Calculated properties

NaBi3O3SICl (No. 11) by r²SCAN+rVV10 -> E_f -1.30 eV atom⁻¹
VF5 (I4) by r²SCAN+rVV10 -> E_f -2.92 eV atom⁻¹; vs expt.: VF5 (orthorhombic, Pnma): formation enthalpy = -1481 kJ/mol, or -2.558 eV/atom
Ga16AlSn7O39F (No. 6) by r²SCANh -> E_f -2.01 eV atom⁻¹
KTa10Nb4S4 (No. 123) by r2SCAN meta-GGA -> E_f -0.55 eV atom⁻¹
chalcopyrite-ordered Ga2SbAs by HSE06+D3 -> E_f -0.29 eV atom⁻¹
GdTi4C2O4 (No. 63) by r2SCAN meta-GGA -> E_f -2.43 eV atom⁻¹
YMgReN4 (No. 91) by HSEsol -> E_f -0.78 eV atom⁻¹
Mo2Sb2O11 (No. 155) by r²SCAN+rVV10 -> E_f -1.78 eV atom⁻¹